Calculated properties

Crystal  Space group  System  Functional  Remark  ΔE_sub [eV]
tantalum silicide (TaSi₂)  P3₂12  Cr substituting for Si, 1 of 18 replaced  hybrid DFT (HSE06)  doubtful: it includes the strain energy of another functional's geometry  1.88
indium gallium aluminum selenide (InGa₂AlSe₄)  P3m1  Pb substituting for Al (next to 1 In and 3 Se), 1 of 6 replaced  BEEF-vdW  doubtful: it includes the strain energy of another functional's geometry  1.40
Y-Ru-Zn compound Y₃Ru₃Zn₈  C2/m  Mn substituting for Ru (8-fold site), 1 of 6 replaced  hybrid DFT (HSE06)  -  -0.27
Sc-Pd-In compound Sc₃Pd₂In₃  P6̄2m  Al substituting for In, 1 of 9 replaced  r2SCAN+rVV10  doubtful: it includes the strain energy of another functional's geometry  0.21
magnesium zinc telluride (MgZn₃Te₄)  Amm2  Cu substituting for Zn (site 2 of 2), 1 of 12 replaced  hybrid DFT (HSE06)  -  1.65
L10 AuCu  P4/mmm  Sc substituting for Cu, 1 in 16  hybrid DFT (HSE06)  doubtful: it relaxed to a cell whose proportions differ from the given one's by over 8%  -1.62
Ca2Al2O5  Ima2  Be substituting for Al (4-fold site), 1 in 8  BEEF-vdW  doubtful: it includes the strain energy of another functional's geometry  3.25
Y-Pd-Zn compound YPdZn₄  F4̄3m  Hf substituting for Y, 1 of 4 replaced  DFT (r2SCAN)  doubtful: the cells may differ in a second way, such as a distortion that only some of them made, so their differences needn't come from the stated change  1.01
ThOPo  P4/nmm  I substituting for Po, 1 in 8  hybrid DFT (HSE06)  doubtful: it includes the strain energy of another functional's geometry  0.42
Fe-Al compound Fe₃Al  P4/mmm  Ru substituting for Fe (next to 2 Al and 12 Fe), 1 of 24 replaced  DFT (r2SCAN)  -  0.34
Ti-Rh-Cu-Sn compound TiRhCuSn  F4̄3m  Zr substituting for Ti, 1 of 8 replaced  r2SCAN+SOC  -  -0.29
pyrite-type IrO₂  -  Cd substituting for Ir, 1 of 16 replaced  DFT (PBEsol)  -  0.31